Simulation summary

compound  space group  method  ΔE_f [eV atom⁻¹]  lab value
SrMg3Si  P4/nmm  DFT (r2SCAN)  -0.24  -
IrSbTe  Pmn2_1  r²SCAN+rVV10  -0.48  -
Ga3AsS3  Pc  DFT (r2SCAN)  -0.70  -
KSr3PaO6  R-3c  DFT (r2SCAN)  -3.11  -
RbRhH3  Pm-3m  DFT (r2SCAN)  -0.06  -
V4WO13  Pm  DFT (r2SCAN)  -2.42  -
LiHg5  P-62m  DFT (r2SCAN)  -0.12  -
LiTiN3  C2/m  DFT (r2SCAN)  -1.01  -
Hf2CAs  P6_3/mmc  DFT (r2SCAN)  -1.10  -
KBF4  F-43m  r²SCAN+rVV10  -3.22  KBF4 (Pnma): formation enthalpy -1887 kJ/mol (single crystal, 298 K, reaction calorimetry)
YCo2B2N  I4/mmm  DFT (r2SCAN)  -0.78  -
Na6CdTe4  P-42m  r²SCAN+rVV10  -0.94  -
AgI  Cmcm  DFT (r2SCAN)  -0.28  AgI (phase not stated): formation enthalpy -61.8 kJ/mol (298 K)
Li3Rh  P-3m1  r²SCAN+D4  -0.04  -
Na2Ba(O2)2  C2/m  r²SCAN+rVV10  -1.60  -
LiPdF2  P6_3/mmc  DFT (r2SCAN)  -2.12  -
LuAgTe2  I41/amd  r²SCAN+rVV10  -0.92  -
LiAgSn2Te3  R3m  DFT (r2SCAN)  -0.40  -
KTi3TaO9  Pmn2_1  DFT (r2SCAN)  -3.18  -
CaYC  R3m  r²SCAN+rVV10  -0.16  -
VFeP  F-43m  DFT (r2SCAN)  -0.64  -
Li2Mg4O5  P-3m1  hybrid DFT (HSE06)  -2.53  -
double perovskite Sr2NdTaO6  -  DFT (r2SCAN)  -3.37  -
PbAlIO6  P312  DFT (r2SCAN)  -1.42  -
FePTe  P21/c  DFT (r2SCAN)  -0.23  -
LiAsSe2  Cc  hybrid DFT (HSE06)  -0.60  -
CuHgSI  Pmc2_1  r²SCAN+D4  -0.25  -
AgHgGaTe3  Cc  HSE06+D3  -0.26  -
CsCl2F  P4/mmm  r²SCAN+rVV10  -1.62  -
ReZn  P-3m1  DFT (r2SCAN)  0.00  -
ScTcBe2  Fm-3m  DFT (r2SCAN)  -0.06  -
SnBrF  P4/nmm  r²SCAN+rVV10  -1.62  -